Simulation summary

CaHfO3 (space group R-3)
functional: PBEsol
transverse wave speed c<sub>T</sub> in a polycrystalline solid: 3.081 km s⁻¹
θ<sub>D</sub> from elastic constants: 433.0 K

MgCdZn2S4 (space group I-4)
functional: PET-OMat-S (machine-learned potential)
transverse wave speed c<sub>T</sub> in a polycrystalline solid: 2.611 km s⁻¹
θ<sub>D</sub> from elastic constants: 309.2 K

yttrium niobate (YNbO<sub>4</sub>) (space group Cmmm, #65)
functional: PBEsol
transverse wave speed c<sub>T</sub> in a polycrystalline solid: 3.850 km s⁻¹
θ<sub>D</sub> from elastic constants: 544.2 K

Cd<sub>3</sub>PCl<sub>3</sub> (space group Pm, #6)
functional: HSE06
transverse wave speed c<sub>T</sub> in a polycrystalline solid: 1.462 km s⁻¹
θ<sub>D</sub> from elastic constants: 154.3 K

SrHfCoAs2 (space group I-4m2)
functional: PBEsol
transverse wave speed c<sub>T</sub> in a polycrystalline solid: 1.946 km s⁻¹
θ<sub>D</sub> from elastic constants: 236.5 K

K<sub>3</sub>RbPd<sub>2</sub>H<sub>4</sub> (space group Amm2, #38)
functional: MACE-MPA-0 (machine-learned potential)
transverse wave speed c<sub>T</sub> in a polycrystalline solid: 1.604 km s⁻¹
θ<sub>D</sub> from elastic constants: 190.5 K

Li<sub>3</sub>Hf<sub>2</sub>ZrSe<sub>6</sub> (space group P-31m, #162)
functional: PET-OMAD-S (machine-learned potential)
transverse wave speed c<sub>T</sub> in a polycrystalline solid: 2.280 km s⁻¹
θ<sub>D</sub> from elastic constants: 280.7 K

Sr3AsBi (space group Pmmn)
functional: PBEsol
transverse wave speed c<sub>T</sub> in a polycrystalline solid: 1.980 km s⁻¹
θ<sub>D</sub> from elastic constants: 199.7 K

Cu4Ta3NbO12 (space group C2)
functional: PBEsol
transverse wave speed c<sub>T</sub> in a polycrystalline solid: 2.016 km s⁻¹
θ<sub>D</sub> from elastic constants: 278.8 K

TiAgZnAl (space group Pmmm, #47)
functional: HSE06
remark: doubtful: it relaxed to a cell whose proportions differ from the given one's by over 8%
transverse wave speed c<sub>T</sub> in a polycrystalline solid: 2.382 km s⁻¹
θ<sub>D</sub> from elastic constants: 316.6 K

BaSrPt2O6 (space group Amm2)
functional: PBEsol
transverse wave speed c<sub>T</sub> in a polycrystalline solid: 2.693 km s⁻¹
θ<sub>D</sub> from elastic constants: 382.9 K

ReRh<sub>2</sub> (space group Immm, #71)
functional: HSE06
transverse wave speed c<sub>T</sub> in a polycrystalline solid: 3.550 km s⁻¹
θ<sub>D</sub> from elastic constants: 491.0 K

sodium hydrogen selenide (NaHSe) (space group P2<sub>1</sub>/m, #11)
functional: LDA
transverse wave speed c<sub>T</sub> in a polycrystalline solid: 1.766 km s⁻¹
θ<sub>D</sub> from elastic constants: 226.4 K

Rh<sub>4</sub>Fe (space group I4/m, #87)
functional: PBEsol
remark: not the ground state
transverse wave speed c<sub>T</sub> in a polycrystalline solid: 3.437 km s⁻¹
θ<sub>D</sub> from elastic constants: 482.4 K

Co2NiPt3Cu6 (space group C2/m)
functional: SevenNet-0 (machine-learned potential)
transverse wave speed c<sub>T</sub> in a polycrystalline solid: 1.937 km s⁻¹
θ<sub>D</sub> from elastic constants: 277.2 K

Ca<sub>2</sub>Al<sub>7</sub>GaO<sub>14</sub> (space group P1, #1)
functional: SevenNet-0 (machine-learned potential)
transverse wave speed c<sub>T</sub> in a polycrystalline solid: 3.760 km s⁻¹
θ<sub>D</sub> from elastic constants: 534.4 K

AcLaTl<sub>2</sub>SeS<sub>3</sub> (space group Pm, #6)
functional: MACE-MPA-0 (machine-learned potential)
transverse wave speed c<sub>T</sub> in a polycrystalline solid: 1.667 km s⁻¹
θ<sub>D</sub> from elastic constants: 174.4 K

CrMoIr<sub>8</sub> (space group P4/m, #83)
functional: PBEsol
transverse wave speed c<sub>T</sub> in a polycrystalline solid: 3.233 km s⁻¹
θ<sub>D</sub> from elastic constants: 444.1 K

CsKMg<sub>2</sub>SbAs (space group Imm2, #44)
functional: PET-OMat-S+D3(BJ) (machine-learned potential)
transverse wave speed c<sub>T</sub> in a polycrystalline solid: 1.881 km s⁻¹
θ<sub>D</sub> from elastic constants: 197.7 K

indium(III) arsenate (InAsO<sub>4</sub>) (space group Cmcm, #63)
functional: PBEsol
transverse wave speed c<sub>T</sub> in a polycrystalline solid: 2.766 km s⁻¹
θ<sub>D</sub> from elastic constants: 388.6 K

In<sub>2</sub>Al<sub>3</sub>PAs<sub>4</sub> (space group I-4m2, #119)
functional: LDA
transverse wave speed c<sub>T</sub> in a polycrystalline solid: 2.864 km s⁻¹
θ<sub>D</sub> from elastic constants: 330.4 K

Rb4Sn3GeSb2Bi2 (space group Cm)
functional: PBEsol
transverse wave speed c<sub>T</sub> in a polycrystalline solid: 1.561 km s⁻¹
θ<sub>D</sub> from elastic constants: 154.2 K

Cs<sub>2</sub>HgIBr<sub>3</sub> (space group Immm, #71)
functional: LDA
transverse wave speed c<sub>T</sub> in a polycrystalline solid: 1.080 km s⁻¹
θ<sub>D</sub> from elastic constants: 106.3 K

K<sub>2</sub>PtSeS (space group C2/c, #15)
functional: PBEsol
transverse wave speed c<sub>T</sub> in a polycrystalline solid: 1.839 km s⁻¹
θ<sub>D</sub> from elastic constants: 208.6 K